First-principles data

LC-ωPBE-D3(BJ)/SMD//B3LYP-D4 predicts that the aqueous cleavage of the Si-N bond of Si(OSiH3)3-NHSiH3 (a cluster model of silicon oxynitride) by HF2⁻ with NH4⁺ (3 further explicit waters, etchant at 1 mol/L, its parts already together, associative path) (remark: this method missed its lab check; the change with temperature is unreliable; ωB97M-V's Si-N barriers are far below those from measured etch rates) has a log10(k_Eyring/s⁻¹) per bond at 80 °C with 1 mol/L pre-associated etchant of 3.2.
ωB97M-V//ωB97X-D3(BJ) predicts that gaseous Co(vtms)(CO) (name: carbonyl(vinyltrimethylsilane)cobalt) (remark: not checked against measurements) has an AIE of 5.85 eV.
LC-ωPBE-D3(BJ)/SMD//B3LYP-D4 predicts that HOCl-mediated oxidation of the silicon model compound Si(SiH₃)₃–H at the Si–H bond in aqueous solution (3 additional explicit water molecules, 1 M etchant, single-step oxidation) (remark: this method missed its lab check; the change with temperature is unreliable; only the oxidant's O transfer was searched, and its Cl transfer may be much faster) has a log10 of the Eyring rate constant per bond (s⁻¹) at 80 °C and 1 M etchant of -12.7.
transition-state theory on r²SCAN+rVV10 gives the reaction Si-O + HCl → Si-Cl + H-O of one molecule with one Si-O bond in amorphous SiO₂ (low density) (at a typical Si–O–Si linkage of 127°, breaking bond 1.63 Å, target Si bonded to 4 O, leaving O to 2 Si) (remark: not checked against measurements; the glass is a bond-switching model; may be several orders of magnitude too high; rough, as the saddle's unstable mode wasn't resolved; no tunnelling or back reaction) a decadic logarithm of the rate coefficient in s⁻¹ for a molecule in the site neighbouring the bond at 25 °C of -24.3 and a log10 of the number of reactions per bond per second at 25 °C when equilibrated with the gas at 1 bar of -24.8.
optB88-vdW//rev-vdW-DF2 gives SiH₄* + F* → SiH₃* + HF* at the Si-terminated (021) facet of ZrSi₂, Miller indices referred to axes c < a < b (remark: not checked against measurements) a Δ_rE for separately adsorbed species of 0.37 eV.
r2SCAN meta-GGA gives an In atom (bonded to 4 O; 3.46 Å from the defect) at an O vacancy (charge 0; the missing O was bonded to 3 In and 1 Zn; nearest metals Zn at 1.5 Å, In at 2.1 Å, In at 2.1 Å, In at 2.6 Å and In at 3.5 Å) in amorphous multicomponent oxide with In, Ga and Zn cations in a mole ratio of 2:1:1 (remark: such values missed their lab check, which had only other elements; a learned potential made the glass; it may ionize in a larger cell) a quadrupole coupling constant C_Q of ¹¹⁵In of -286 MHz and a quadrupolar asymmetry of 0.65.
B2GP-PLYP-D3(BJ)//ωB97X-D3(BJ) gives the gas-phase ion-pair formation e⁻ + MnCp(CO)2(PF3) → MnCp(CO)2⁺ + PF3⁻ + e⁻ (remark: not checked against measurements; the double hybrid and the other functionals disagree; a ground state's spin is unsure) a 0 K thermochemical threshold energy of 10.66 eV.
rev-vdW-DF2 on r²SCAN+rVV10 geometries gives the reaction Na-O + NH3 → Na-NH2 + H-O of one molecule with one Na-O bond in amorphous Na₂Si₂O₅ network (single Na–O bond (2.2 Å) chosen for low TS and product energies, attacked Na with 3 O neighbours, leaving O with 1 Si and 2 Na neighbours at angles of 87° and 145° to the bond) (remark: the same calculation in r2SCAN+rVV10 missed its lab check on reaction energies; a learned potential made the glass; other bonds change too; the search is unsure in glasses with a metal; includes a lasting rearrangement of the glass) a reaction energy relative to the gas-phase molecule and the pristine glass (negative = exothermic) of 0.46 eV.